monoclinic K2Cu2NpSe4 in C2/m by r2SCAN+rVV10 -> Cu quadrupolar coupling constant CQ (absolute value) 7.60 MHz, highest Cu NQR frequency 4.26 MHz
CaPdCuSi2 in I-4m2 by r2SCAN -> Pd quadrupolar coupling constant CQ (absolute value) 20.2 MHz, highest Pd NQR frequency 6.05 MHz, electric field gradient (EFG) Vzz at copper nuclei 0.63 ×10²¹ V/m², asymmetry parameter of the electric field gradient at Cu 0.00, Cu quadrupolar coupling constant CQ (absolute value) 3.36 MHz, highest Cu NQR frequency 1.68 MHz
orthorhombic ZrPdAl in Cmcm by r2SCAN -> Pd quadrupolar coupling constant CQ (absolute value) 107 MHz, highest Pd NQR frequency 32.0 MHz, electric field gradient (EFG) Vzz at aluminum nuclei -1.02 ×10²¹ V/m², asymmetry parameter of the electric field gradient at Al 0.74, Al quadrupolar coupling constant CQ (absolute value) 3.63 MHz, highest Al NQR frequency 1.00 MHz
tetragonal LaRh2ZnSi in P4/nmm by r2SCAN -> Zn quadrupolar coupling constant CQ (absolute value) 0.794 MHz, highest Zn NQR frequency 0.238 MHz, electric field gradient (EFG) Vzz at silicon nuclei -1.75 ×10²¹ V/m², asymmetry parameter of the electric field gradient at Si 0.00
rhombohedral Cs2KAl3F12 in R-3m by r2SCAN -> K quadrupolar coupling constant CQ (absolute value) 1.34 MHz, highest K NQR frequency 0.668 MHz, electric field gradient (EFG) Vzz at aluminum nuclei -3.04 ×10²¹ V/m², asymmetry parameter of the electric field gradient at Al 0.07, Al quadrupolar coupling constant CQ (absolute value) 10.8 MHz, highest Al NQR frequency 3.23 MHz
tetragonal Sr2Pt3GaSi4 in P-4m2 by r2SCAN -> Ga quadrupolar coupling constant CQ (absolute value) 27.8 MHz, highest Ga NQR frequency 13.9 MHz
tetragonal Gd2O2Te in I4/mmm by r2SCAN -> O quadrupolar coupling constant CQ (absolute value) 0.414 MHz, highest O NQR frequency 0.124 MHz, electric field gradient (EFG) Vzz at tellurium nuclei -1.90 ×10²¹ V/m², asymmetry parameter of the electric field gradient at Te 0.03
monoclinic Y4ScIn in P21/m by r2SCAN -> In quadrupolar coupling constant CQ (absolute value) 70.4 MHz, highest In NQR frequency 11.6 MHz
tetragonal LaCoP2 in P4/nmm by r2SCAN -> Co quadrupolar coupling constant CQ (absolute value) 14.9 MHz, highest Co NQR frequency 3.19 MHz
tetragonal LaPd4Sb2 in P42/mnm by r2SCAN -> Pd quadrupolar coupling constant CQ (absolute value) 29.6 MHz, highest Pd NQR frequency 8.11 MHz, electric field gradient (EFG) Vzz at antimony nuclei -18.4 ×10²¹ V/m², asymmetry parameter of the electric field gradient at Sb 0.77, Sb quadrupolar coupling constant CQ (absolute value) 242 MHz, highest Sb NQR frequency 66.4 MHz
triclinic C13H17NO3SSe2 in P-1 by r2SCAN+rVV10 -> S quadrupolar coupling constant CQ (absolute value) 5.61 MHz, highest S NQR frequency 2.89 MHz
monoclinic NaTl2InI4 in P2/m by r2SCAN+rVV10 -> In quadrupolar coupling constant CQ (absolute value) 12.4 MHz, highest In NQR frequency 1.94 MHz